First-principles data

Q: What does rev-vdW-DF2 give for the reaction Ni(CH2CHCH2)(Cp)* + H* → Ni(Cp)* + CH3CHCH2* on Al/Ni-terminated NiAl(110) precovered with 10.7 H per nm² (lateral cell area: 0.94 nm²) (remark: this method missed its lab check on clean surfaces' barriers; the path may rise further; only an estimate, as no saddle converged)?
A: The activation energy relative to the separately adsorbed reactants is 0.28 eV.

Task: estimate the r2SCAN+rVV10//rev-vdW-DF2 result for the elementary step MoO2I2* + Al* → MoO2I* + AlI* on Mo(111) (remark: the same calculation in rev-vdW-DF2 missed its lab check; a bond is so stretched that an adsorbate may be little more than its pieces; the barrier may be far too high, as the path may not begin at the reactant's lowest pose).
Answer: activation energy relative to the separately adsorbed reactants 1.16 eV